Computed values

When the reaction SiCl₂(AsH₃)(g) + e⁻ → SiCl₂⁺(g) + AsH₃(g) + 2e⁻ is calculated with ωB97M-V//ωB97X-D3(BJ) (remark: not checked against measurements), the thermochemical threshold energy at 0 K is 9.77 eV.
We ran B2GP-PLYP-D3(BJ)//ωB97X-D3(BJ) on the gas-phase ion-pair formation e⁻ + SiF3(OEt) → SiF2(OEt)⁺ + F⁻ + e⁻ (remark: not checked against measurements) and found that its thermochemical threshold energy at 0 K is 11.28 eV.
We ran r2SCAN-D4//ωB97X-D3(BJ) on the gas-phase dissociative electron attachment e⁻ + In(allyl)Me2 → In(allyl)Me⁻ + CH3 (remark: not checked against measurements; a structure keeps a stray imaginary mode) and found that its thermochemical threshold energy at 0 K is 0.76 eV.
When electron-impact cracking of BHFCl gas to BHF⁺ + Cl + 2e⁻ is calculated with PBE0-D3(BJ)//ωB97X-D3(BJ) (remark: not checked against measurements), the thermochemical threshold energy at 0 K is 13.36 eV.